Computed values

[PBEsol ΔSCF on r2SCAN+rVV10 geometries] monoclinic HfO₂(001) hydroxylated to 7.6 bridged OH groups/nm², surface O atom (bonded to H and 2 Hf, and to Al of the adsorbate; 0.1 Å above the adsorbate-free surface's top heavy atom) beside the adsorbed product of the step O-H* + AlCl3 → O-AlCl2* + HCl, coverage 0.95 × 10¹⁴ cm⁻² (remark: its lab check passed, but had no case like this; the product may have lower forms): O 1s core-level binding energy (CLBE, from the surface's pre-adsorption vacuum level, aligned to one measured peak) = 537.41 eV, EB(O 1s) − EB(substrate O 1s) = 2.01 eV
[HSE06 ΔSCF on r2SCAN+rVV10 geometries] low-cristobalite SiO₂ (101) facet terminated by single silanols at 4.9/nm², surface O atom (bonded to H and Si, and to W of the adsorbate; donating an H bond to O; 0.2 Å below the adsorbate-free surface's top heavy atom) beside the adsorbed product of the step O-WCl4* + NH3 → O-WCl3(NH2)* + HCl (earlier: WCl5 binds at O-H and loses Cl as HCl), coverage 0.61 × 10¹⁴ cm⁻² (remark: its lab check passed, but had no case like this; the product may have lower forms): O 1s core-level binding energy (CLBE, from the surface's pre-adsorption vacuum level, aligned to one measured peak) = 538.93 eV, EB(O 1s) − EB(substrate O 1s) = 0.98 eV
[HSE06 ΔSCF on r2SCAN+rVV10 geometries] α-Al₂O₃(0001) chlorinated to 5.1 terminal Cl and 5.1 bridging OH per nm², surface O atom (bonded to 3 Al, and to Si of the adsorbate; 2.8 Å below the adsorbate-free surface's top heavy atom; one of 2 alike) beside the adsorbed product of the step O-H* + SiH2(NEt2)2 → O-SiH2(NEt2)* + HNEt2, coverage 0.73 × 10¹⁴ cm⁻² (remark: its lab check passed, but had no case like this; the product may have lower forms): O 1s core-level binding energy (CLBE, from the surface's pre-adsorption vacuum level, aligned to one measured peak) = 538.44 eV, EB(O 1s) − EB(substrate O 1s) = 0.37 eV
[r2SCAN ΔSCF on r2SCAN+rVV10 geometries] hydroxylated w-ZnO(0001) with a bridging OH coverage of 5.6 nm⁻², surface O atom (bonded to H and Zn, and to Sn of the adsorbate; donating an H bond to O; 0.5 Å above the adsorbate-free surface's top heavy atom) beside the adsorbed product of the step O-Sn(NMe2)3* + H2O → O-Sn(NMe2)2(OH)* + HNMe2 (earlier: Sn(NMe2)4 binds at O-H and loses NMe2 as HNMe2), coverage 0.92 × 10¹⁴ cm⁻² (remark: its lab check passed, but had no case like this; the slab has an unscreened polarization field; the slab's own field lowers the top's lines by roughly 0.2 eV against the substrate's; the product may have lower forms): O 1s core-level binding energy (CLBE, from the surface's pre-adsorption vacuum level, aligned to one measured peak) = 534.57 eV, EB(O 1s) − EB(substrate O 1s) = 1.29 eV, ΔBE_initial(O 1s) vs. substrate peak = 0.43 eV
[HSE06 ΔSCF on r2SCAN+rVV10 geometries] hydroxylated β-Ga2O3(010), with 5.8 terminal OH and 5.8 bridging OH per nm², O atom (in C4H10GaO3; bonded to 2 O; accepting an H bond from O) of the adsorbed product of the step O-GaEt2* + O3 → O-GaEt(CH2CH2-OOOH)* (earlier: GaEt3 binds at O-H and loses Et as C2H6), coverage 0.73 per nm² (remark: its lab check passed, but had no case like this; the product may have lower forms; less sure, as electrons probably drifted into a level that the hole pulls down): O 1s core-level binding energy (CLBE, from the surface's pre-adsorption vacuum level, aligned to one measured peak) = 540.23 eV, EB(O 1s) − EB(substrate O 1s) = 4.47 eV
[HSE06 ΔSCF on r2SCAN+rVV10 geometries] hydroxylated monoclinic ZrO2(-111), with 4.5 bridging OH per nm², surface O atom (bonded to H and 2 Zr, and to Co of the adsorbate; donating an H bond to O; 0.3 Å below the adsorbate-free surface's top heavy atom) beside reacted dicobalt hexacarbonyl tert-butylacetylene (rearranged), coverage 0.75 per nm² (remark: its lab check passed, but had no case like this; other products may be lower): O 1s core-level binding energy (CLBE, from the surface's pre-adsorption vacuum level, aligned to one measured peak) = 536.34 eV, EB(O 1s) − EB(substrate O 1s) = 1.71 eV
[r2SCAN ΔSCF on r2SCAN+rVV10 geometries] bare Al(111), O atom (bonded to 3 Al of the surface) of reacted RuO4 (split into O3Ru (on Al) and O (on Al)), coverage 0.91 per nm² (remark: its lab check passed, but had no case like this; other products may be lower): EB(O 1s) (EF = 0, calibrated to one experimental line) = 531.11 eV
[HSE06 ΔSCF on r2SCAN+rVV10 geometries] hydroxylated anatase TiO2(001), with 4.7 terminal OH per nm², O atom (in CH3O; bonded to C, and to Ti of the surface; accepting an H bond from O) of the adsorbed product of the step OH* + MeOH → OMe* + H2O, coverage 0.78 per nm² (remark: the real surface's full reconstruction is left out; the product may have lower forms): O 1s core-level binding energy (CLBE, from the surface's pre-adsorption vacuum level, aligned to one measured peak) = 537.00 eV, EB(O 1s) − EB(substrate O 1s) = 1.24 eV
[PBEsol ΔSCF on r2SCAN+rVV10 geometries] GaN(0001) with NH₂ (θ = 3/4) and NH₃ (θ = 1/4) coadsorbed on separate top-layer Ga atoms, O atom (in CHO2, which has no bond to the surface; bonded to C; accepting 2 H bonds from N; one of 2 alike) of reacted HCOOH (split into CHO2 (with no bond to the surface) and H (on N)), coverage 0.95 × 10¹⁴ cm⁻² (remark: its lab check passed, but had no case like this; the slab has an unscreened polarization field; the slab's own field lowers the top's lines by roughly 0.2 eV against the substrate's; other products may be lower): O 1s core-level binding energy (CLBE, from the surface's pre-adsorption vacuum level, aligned to one measured peak) = 534.93 eV
[HSE06 ΔSCF on r2SCAN+rVV10 geometries] La₂O₃(0001) (hexagonal, hydroxylated, 10.0 OH/nm²), surface O atom (bonded to 2 La, and to Zr of the adsorbate; 0.2 Å below the adsorbate-free surface's top heavy atom) beside the adsorbed product of the step O-Zr(NMe2)3* + H2O → O-Zr(NMe2)2(OH)* + HNMe2 (earlier: Zr(NMe2)4 binds at O-H and loses NMe2 as HNMe2), coverage 0.83 × 10¹⁴ cm⁻² (remark: its lab check passed, but had no case like this; one of several forms of this termination; the surface is metastable, as it has a lower form; the product may have lower forms; a little less sure, as it converged slowly): O 1s core-level binding energy (CLBE, from the surface's pre-adsorption vacuum level, aligned to one measured peak) = 532.35 eV
[HSE06 ΔSCF on r2SCAN+rVV10 geometries] (100) surface of Si₀.₅Ge₀.₅ with each dimer capped by OH at silicon and H at germanium, the groups alternating sides along the row, surface O atom (bonded to H and Si, and to B of the adsorbate; level with the adsorbate-free surface's top heavy atom) beside intact adsorbed BF3, coverage 0.82 × 10¹⁴ cm⁻² (remark: its lab check passed, but had no case like this; one random arrangement of the alloy): O 1s core-level binding energy (CLBE, from the surface's pre-adsorption vacuum level, aligned to one measured peak) = 538.53 eV
[r2SCAN ΔSCF on r2SCAN+rVV10 geometries] Ir(111), with a quarter layer of O in fcc hollows (2×2), O atom (in OS; bonded to S) of reacted SOCl2 (split into ClOS (on Ir and O) and Cl (on Ir)), coverage 0.98 per nm² (remark: other products may be lower): EB(O 1s) (EF = 0, calibrated to one experimental line) = 530.70 eV